DFT results

rev-vdW-DF2 predicts that an atomically thin sheet of monoclinic CrCl₃ (1 monolayer) has a directionally averaged hole effective mass (harmonic mean) of 3.186 m₀ and a largest on-site spin moment of 2.843 Bohr magnetons. PBEsol predicts that CeZr₃O₈ (cerium zirconium oxide) [Pm-3m, no. 221] has a directionally averaged hole effective mass (harmonic mean) of 1.521 m₀, a shear modulus (VRH average) of 100.1 GPa, a VRH Young's modulus of 263.2 GPa, a maximum zone-centre phonon frequency ω_max of the modelled cell of 660.2 cm^-1, a ν (Hill average) of 0.315 and a polycrystalline longitudinal sound velocity of 7.500 km/s.